DFT results

| formula | space group | system | theory | remark | result |
|---|---|---|---|---|---|
| C22H28N4O6 | P-1 | - | r2SCAN+rVV10 | - | electron effective mass 3.10 m₀ |
| Sr2Cu6Al3 | R-3c | - | r2SCAN | - | E_form -0.19 eV per atom |
| CeNi2F8 | C2/m | - | HSE06 | - | maximum magnitude of the atomic-sphere moment μ(Ni) 1.78 μB |
| Ag3InBr2F6 | C2/m | - | r2SCAN | - | atomic volume 17.8 Å³/atom |
| Sr2Ag3AuSb4 | P-4m2 | - | r2SCAN+rVV10 | - | unscreened Drude plasma energy 4.39 eV; minimum unscreened plasma energy over polarizations 1.72 eV; lowest plasmon energy 11.96 eV; solar energy absorption of an opaque layer 48 %; visible light transmittance of a 10 nm film 30 %; spectral width of the hyperbolic regime 0.64 eV |
| KFePd3O8 | Cm | - | HSE06 | - | theoretical E_gap 1.99 eV |
| Mg2ZrCu | P4mm | - | r2SCAN | - | volume-specific absorption cross-section σ_abs/V of a small sphere in H₂O (400–700 nm) 14 μm²/μm³; volume-specific absorption cross-section σ_abs/V of a small sphere in H₂O (700–1350 nm) 6.5 μm²/μm³ |
| RbLiSb2Se4 | Cmcm | recoil-free γ-ray resonance absorption by antimony-121 | r2SCAN+rVV10 | - | chemical isomer shift of antimony with respect to InSb -7.47 mm/s; Sb Mössbauer quadrupole coupling constant e²qQ -0.68 mm/s; antimony electric field gradient (Vzz) 1.54 ×10²¹ V/m²; asymmetry parameter of the electric field gradient at Sb 0.78 |
| SrIrAuGa2 | P4/nmm | - | r2SCAN | - | Ir 5d orbital occupancy per atom 8.3; centroid of the occupied Ir 5d PDOS (EF = 0) -2.42 eV; Au 5d orbital occupancy per atom 9.6; centroid of the occupied Au 5d PDOS (EF = 0) -5.01 eV; Ga 4s orbital occupancy per atom 1.4; centroid of the occupied Ga 4s PDOS (EF = 0) -6.67 eV |
| Ru3CuAl4 | Pmmm | - | r2SCAN | - | G 119 GPa; Young's modulus of elasticity 298 GPa; Poisson's ratio ν 0.25; D_calc 7.49 g cm⁻³; bulk modulus 197 GPa; universal anisotropy 0.03 |
| CoTa2S6 | C2/m | - | r2SCAN+rVV10 | - | theoretical minimum vertical gap between the valence and conduction bands 0.21 eV; bandgap calculated with spin–orbit coupling (SOC) 0.16 eV |
| RbTl2WF6 | C2/m | - | r2SCAN+U | - | electron effective mass perpendicular to the bc plane 0.36 m₀; me* along b 0.73 m₀; me*[001] 0.81 m₀ |
| C8H5N5 | P-1 | - | r2SCAN+rVV10 | - | distance to the convex hull 326 meV/atom; cohesive energy 5.24 eV per atom; D_calc 1.43 g cm⁻³ |
| AuSn5P4 | I4/mmm | - | r2SCAN | metallic, and in good metals electrons carry most of the heat | B/G 2.10; speed of longitudinal sound waves 4.30 km/s; transverse acoustic velocity 2.32 km/s; mean sound speed 2.59 km/s; TD 276 K; amorphous limit of the lattice thermal conductivity 0.64 W/m·K |
| double perovskite Sr2LuBiO6 | - | - | r2SCAN | - | atomic volume 14.5 Å³/atom |
| La2Ir2Cu | C2/c | - | r2SCAN | - | N(EF) including spin-orbit coupling 0.54 per eV per atom; cohesive energy with SOC 5.46 eV per atom |